Calculated properties

HfZr2Pt4Sb4 (I-42m, no. 121), neutral Sb vacancy (V_Sb) (4-fold site), 33-atom cell, μi = μi(pure element) | DFT-PBEsol | E_f 4.24 eV
Ta3V7Ge6 (P-62m, no. 189), neutral antisite Ta on the vanadium sublattice (Ta_V) (5-fold site), 32-atom cell, μi = μi(pure element) | DFT (r2SCAN) | E_f -0.11 eV
Ba2SrZn (P4/mmm, no. 123), neutral Zn self-interstitial (Zn_i), 32-atom cell, μi = μi(pure element) | hybrid DFT (HSE06) (remark: doubtful: it includes the strain energy of another functional's geometry) | E_f 0.01 eV
V6IrGa (Pm-3, no. 200), neutral antisite vanadium on the Ir sublattice, 32-atom cell, μi = μi(pure element) | hybrid DFT (HSE06) (remark: doubtful: it includes the strain energy of another functional's geometry) | E_f 2.25 eV
Pa3P4 (I-43d, no. 220), neutral H at an interstitial site (H_i), supercell of 28 atoms, under protactinium-rich conditions | r²SCAN-L (remark: doubtful: it includes the strain energy of another functional's geometry) | E_f 0.46 eV
L21 ScAu2Al, neutral Au vacancy (V_Au), 32-atom cell, μi = μi(pure element) | mBEEF (remark: doubtful: it includes the strain energy of another functional's geometry) | E_f 1.40 eV
Sc5SbTe5 (P-1, no. 2), neutral Te vacancy (V_Te) (site 1 of 3), 33-atom cell, μi = μi(pure element) | DFT (r2SCAN) | E_f 3.81 eV
MgLa2YO (P4/mmm), neutral La vacancy, 30-atom cell, from the pure elements | hybrid DFT (HSE06) (remark: doubtful: it includes the strain energy of another functional's geometry) | E_f 1.78 eV
TaW3S2Se6 (P-6m2), neutral S interstitial, 48-atom cell, from the pure elements | PET-OMAD-S (machine-learned potential) (remark: doubtful: it includes the strain energy of another functional's geometry) | E_f 1.44 eV
Mg2ZrO4 (C2/m, no. 12), neutral O vacancy (V_O) (next to 2 Mg and 2 Zr), 42-atom cell, μi = μi(pure element) | WC (remark: doubtful: it includes the strain energy of another functional's geometry) | E_f 6.47 eV
Ca4HfNb3N8 (R-3m), neutral Nb vacancy, 32-atom cell, from the pure elements | hybrid DFT (HSE06) (remark: doubtful: it includes the strain energy of another functional's geometry) | E_f 5.69 eV
Nb4Pd5 (I4/mmm, no. 139), neutral Nb vacancy (V_Nb), supercell of 27 atoms, under niobium-rich conditions | OFR2 (remark: doubtful: it includes the strain energy of another functional's geometry) | E_f 2.23 eV
K2LaRuO6 (Fm-3m, no. 225), neutral O vacancy (V_O), 30-atom cell, μi = μi(pure element) | MS-PBEl (remark: doubtful: it includes the strain energy of another functional's geometry) | E_f 0.59 eV
LaZrCo10 (Pmmm, no. 47), neutral Co vacancy (V_Co) (site 1 of 5), 24-atom cell, μi = μi(pure element) | DFT-PBEsol | E_f 1.56 eV
Pd2CuSn (P4/mmm, no. 123), neutral antisite Cu on the Sn sublattice (Cu_Sn), 32-atom cell, μi = μi(pure element) | DFT (r2SCAN) | E_f 0.47 eV
Ba2Au3Si (Pmm2), neutral Si vacancy, 24-atom cell, from the pure elements | r²SCAN+rVV10 | E_f 0.75 eV
Sr3Ir4Sn4 (I-42m, no. 121), neutral antisite Ir on the Sn sublattice (Ir_Sn), 33-atom cell, μi = μi(pure element) | vdW-DF-C09 (remark: doubtful: it includes the strain energy of another functional's geometry) | E_f 1.65 eV
ordered Si0.5Sn0.375Ge0.125 (P-43m, no. 215), neutral antisite Si on the Ge sublattice (Si_Ge), 32-atom cell, μi = μi(pure element) | DFT (LDA) (remark: doubtful: it includes the strain energy of another functional's geometry) | E_f 0.07 eV
LaPdIn (P31m, no. 157), neutral antisite Pd on the La sublattice (Pd_La), 27-atom cell, μi = μi(pure element) | hybrid DFT (HSE06) (remark: doubtful: it includes the strain energy of another functional's geometry) | E_f 1.95 eV
Cd2Hg5Te7 (I-4m2), neutral Hg vacancy (site 3 of 3), 28-atom cell, from the pure elements | DFT (LDA) (remark: doubtful: it includes the strain energy of another functional's geometry) | E_f 2.13 eV
RbAgBr3 (I4/m), neutral Ag vacancy (site 1 of 2), 30-atom cell, from the pure elements | DFT (r2SCAN) | E_f 1.72 eV
WSe2 (P-6m2), neutral W vacancy (site 2 of 3), 36-atom cell, Se-rich | rVV10 (remark: doubtful) | E_f 2.73 eV
Sr3TaTi2O9 (P-3m1, no. 164), neutral antisite Sr on the Ti sublattice (Sr_Ti), 45-atom cell, μi = μi(pure element) | rev-vdW-DF2 (remark: doubtful: it includes the strain energy of another functional's geometry) | E_f 4.19 eV
MgZn6Se5Te2 (R3m), neutral Se vacancy (site 1 of 5), 42-atom cell, from the pure elements | OFR2 (remark: doubtful: it includes the strain energy of another functional's geometry) | E_f 3.75 eV
Cu3Ga3Se2Te4 (Cc, no. 9), neutral Ga vacancy (V_Ga) (next to 3 Se and 1 Te), 24-atom cell, μi = μi(pure element) | DFT-PBEsol | E_f 1.92 eV
MgHfNi4 (F-43m), neutral Hf-on-Mg antisite, 24-atom cell, from the pure elements | DFT (r2SCAN) | E_f -0.42 eV
Y2Sc3InN6 (Pm, no. 6), neutral antisite In on the Sc sublattice (In_Sc) (site 2 of 3), 24-atom cell, μi = μi(pure element) | DFT-PBEsol | E_f 4.42 eV
CaLa5Au6 (C2/m), neutral Ca interstitial, 24-atom cell, from the pure elements | hybrid DFT (HSE06) (remark: doubtful: it includes the strain energy of another functional's geometry) | E_f 2.38 eV
La3Ru2Sn7 (P2/m, no. 10), neutral La self-interstitial (La_i), 24-atom cell, μi = μi(pure element) | rMS-RPBEl (remark: doubtful: it includes the strain energy of another functional's geometry) | E_f 2.68 eV
ordered CaGa2.5Al1.5 (P-4m2, no. 115), neutral antisite Ga on the Al sublattice (Ga_Al) (5-fold site), 30-atom cell, μi = μi(pure element) | DFT (r2SCAN) | E_f -0.34 eV
filled beta-Mn-type Mo3Ni2N, neutral Ni vacancy (V_Ni), 24-atom cell, μi = μi(pure element) | DFT (LDA) (remark: doubtful: it includes the strain energy of another functional's geometry) | E_f 2.86 eV
Nb3GaC (Cmcm, no. 63), neutral Nb vacancy (V_Nb) (15-fold site), 30-atom cell, μi = μi(pure element) | DFT (r2SCAN) | E_f 3.83 eV